First-principles data

| formula | case | functional | remark | result |
|---|---|---|---|---|
| H2S adsorbed on α-quartz SiO2(10-10) with 7.6 vicinal silanols per nm² | coverage 0.76 per nm², intact | RPA@PBEsol//r2SCAN+rVV10 | the same calculation in CCSD(T)-corrected RPA+rSE missed its lab check | adsorption energy, negative when adsorption is favourable -0.26 eV |
| atomic Cl adsorbed on fluorinated α-Al2O3(0001), with 15.3 bridging F per nm² | coverage 0.73 per nm² | HSE06-D3//r2SCAN+rVV10 | not checked against measurements | adsorption energy, negative when adsorption is favourable -0.15 eV; adsorption energy E_ads, with ½ E(Cl2) as the adsorbate reference 1.17 eV |
| C2H4 on the 2×1 reconstructed Si(100) surface terminated by one Cl per dimer atom | coverage 0.85 per nm², intact | RPBE-D3//r2SCAN+rVV10 | not checked against measurements; at best metastable, as a reacted form is lower in r2SCAN+rVV10 | adsorption energy, negative when adsorption is favourable -0.17 eV |